Calculated properties

Hf3NbPt4Ge4 (space group Pm) by r2SCAN => calculated band gap 0.00 eV
Mg2CdZnO4 (space group Pm), neutral Cd vacancy (site 2 of 2), 32-atom cell by WC => calculated widest gap in the density of states around EF 1.242 eV, calculated gap between the highest occupied and lowest unoccupied levels 0.000 eV
Cu2BaSb2Se6 (space group P-1), arsenic replacing selenium (next to 1 Cu and 2 Sb), 1 out of 18 by MACE-MPA-0 (machine-learned potential) => substitution energy E_sub 0.87 eV
ramsdellite titanium dioxide, lanthanum replacing titanium, 1 out of 8 by optPBE-vdW => calculated gap between the highest occupied and lowest unoccupied levels 0.753 eV
MnCuSrSe3 (space group P21/m), (010) surface plane, slab thickness = 5.9 Å by PBEsol => magnetic moment 0.67 μ_B/atom
AuBa2O2Cl (space group R-3m), neutral barium vacancy, vs. pure elements, 42 atoms/cell by r2SCAN+D3(BJ) => defect formation enthalpy ΔHf 7.92 eV
GeSiC (space group I-4m2), (100) surface plane, slab thickness = 8.3 Å by r2SCAN+D3(BJ) => workfunction 4.62 eV
Cd4Pt2Sr (space group P42/mnm), palladium replacing platinum, 1 out of 8 by r2SCAN+rVV10 => electronic DOS in a window of about ±0.4 eV centered on the Fermi energy 0.352 states/eV per atom